TiCoC (P-62m, no. 189) by r2SCAN → electric field gradient (EFG) V$_{zz}$ at titanium nuclei 0.45 ×10²¹ V/m², η of the EFG at Ti 0.48, Ti quadrupolar coupling magnitude 2.68 MHz, highest nuclear quadrupole resonance frequency of titanium 0.560 MHz, electric field gradient (EFG) V$_{zz}$ at cobalt nuclei 0.56 ×10²¹ V/m², η of the EFG at Co 0.66
La$_8$Si$_3$Te$_4$S (R-3m, no. 166) by r2SCAN+rVV10 → imaginary dielectric function ε$_2$ (interband only) at 0.5 eV 2.0, imaginary dielectric function ε$_2$ (interband only) at 0.75 eV 1.4, imaginary dielectric function ε$_2$ (interband only) at 1 eV 4.7, imaginary dielectric function ε$_2$ (interband only) at 1.25 eV 9.2, imaginary dielectric function ε$_2$ (interband only) at 1.5 eV 9.3, imaginary dielectric function ε$_2$ (interband only) at 2 eV 7.0
SrAg (Pnma, no. 62) by r2SCAN → formation energy -0.29 eV/atom
TaCoIr$_2$ (P4/mmm, no. 123) by r2SCAN → formation energy -0.54 eV/atom
SrIrB (Cmce, no. 64) by r2SCAN → mean atomic volume 19.7 Å3/atom
Pd$_2$RhO$_6$ (P4$_2$/mnm, no. 136) by r2SCAN → mean Bader atomic volume of palladium 10.9 Å³, mean Bader atomic volume of rhodium 10.6 Å³, mean Bader atomic volume of oxygen 10.5 Å³
K$_2$Zr(NH$_2$)$_6$ (R-3c, no. 167) by r2SCAN → K 3p orbital occupancy per atom 6.0, band center ε_3p − E$_{VBM}$ of occupied K states -13.11 eV, Zr 4d orbital occupancy per atom 2.0, band center ε_4d − E$_{VBM}$ of occupied Zr states -2.93 eV, N 2p orbital occupancy per atom 4.4, band center ε_2p − E$_{VBM}$ of occupied N states -3.06 eV
K$_2$LiLuAs$_2$ (Ibam, no. 72) by r2SCAN+rVV10 → electron density-of-states effective mass 2.4 m0, N$_c$ at room temperature 9.3e+19 per cm³, splitting between the lowest and second-lowest conduction bands 0.26 eV, effective mass of holes 0.84 m0, effective hole mass for density of states calculations 1.6 m0, effective valence band density of states (300 K) 5.2e+19 per cm³
brownmillerite-type Ca$_2$MnAlO$_5$ by r2SCAN+U → K$_0$ 138 GPa
Cu3Au4Zn2 (C2/m) by r2SCAN → K$_0$ 149 GPa
ZrCu2Ga2 (I4/mmm) by r2SCAN → energy width ΔE of the hyperbolic window 0.00 eV, mean imaginary dielectric constant ε₂ due to interband transitions at wavelengths of 800 to 2500 nm 25
Sr$_2$Ag$_3$ZnGa$_4$ (P-4m2, no. 115) by r2SCAN → Ag 4d orbital occupancy per atom 9.7, normalized first moment of the occupied Ag 4d projected density of states about E$_F$ -5.31 eV, Zn 3d orbital occupancy per atom 10, normalized first moment of the occupied Zn 3d projected density of states about E$_F$ -7.38 eV, Ga 4s orbital occupancy per atom 1.5, normalized first moment of the occupied Ga 4s projected density of states about E$_F$ -6.15 eV